Simulation summary

Crystal, Case, Functional, r_min(B–Cu) measured from the solute [Å], Bader charge of the boron solute [e], V_Vor(B solute) [Å3]
B at the Σ19(331)[1-10] STGB in fcc Cu, "most stable site, one solute atom per 1.11 nm²", r2SCAN meta-GGA, 2.05, -0.35, 8.3